Crystal	Space group	System	Functional	Remark	Surface formation energy [J m-2]
(001)-oriented ZnCd2MgSe4 surface	I-42m, No. 121	-	r2SCAN+rVV10	-	0.65
(20-1)-oriented ZnXe7I8F56 surface	C2/m, No. 12	-	r2SCAN+rVV10	-	0.19
K4HfO4	P-1	(011) surface	r2SCAN	-	0.41
(100)-oriented MgGe2O5 surface	Cmcm, No. 63	-	r2SCAN	-	0.90
(11-21)-oriented Rh3ScSi2 surface	P6/mmm, No. 191	-	r2SCAN	perhaps lowered by a distortion	1.66
ZrNi4In	F-43m	(311) surface, no spin	PBEsol	-	2.10
wolframite-type MnMoO4	P2/c	(110) surface	r2SCAN+U+rVV10	-	0.91
(210)-oriented Heusler SnTiNi2 surface	-	no spin	r2SCAN	-	1.80
(201)-oriented AlPt2NdSi surface	P4/nmm, No. 129	-	r2SCAN	-	1.41
(001)-oriented ZnLa3Si3 surface	Imm2, No. 44	-	r2SCAN	-	0.64
(0001)-oriented beta-ZnPrPO surface	-	-	r2SCAN	-	0.53
(230)-oriented βII-VLi3O4 surface	-	-	r2SCAN	-	0.56
(010)-oriented Fe5Na3O9 surface	C2/c, No. 15	-	r2SCAN	-	0.63
(42-3)-oriented Ca3Ni4MnS8O32 surface	C2/m, No. 12	-	r2SCAN+U	-	0.62
(101)-oriented GaKTe2 surface	I-42d, No. 122	-	r2SCAN+rVV10	-	0.34
(102)-oriented Ga2ZnSiAs4 surface	I-42m, No. 121	-	r2SCAN	-	0.76
(101)-oriented Ta2Ge surface	Pnma, No. 62	-	r2SCAN	-	2.25
(001)-oriented orthorhombic SrCsCl3 surface	Pnma, No. 62	-	r2SCAN+rVV10	-	0.35
CaCd3O4	Cmmm	(010) surface	r2SCAN	-	0.78
(100)-oriented WBaN3 surface	P21/c, No. 14	-	r2SCAN	-	1.08
(211)-oriented Cd3Mg12BaTe16 surface	I-43m, No. 217	-	r2SCAN	perhaps lowered by a distortion	0.47
CaGaN	P4/nmm	(110) surface	PBEsol	-	0.63
(011)-oriented ZnBa2S3 surface	Pnma, No. 62	-	r2SCAN	-	0.54
(001)-oriented Ga6Ba2O11 surface	Pnnm, No. 58	-	r2SCAN	may be polar	1.35